{"formula": "ZrAu2Al2", "sg": "Pbcm", "xc": "DFT (r2SCAN)", "net magnetic moment μ [μB/atom]": 0.00}
{"formula": "Lu5Cu3O12", "sg": "I2_13", "xc": "r²SCAN+U", "net magnetic moment μ [μB/atom]": 0.00}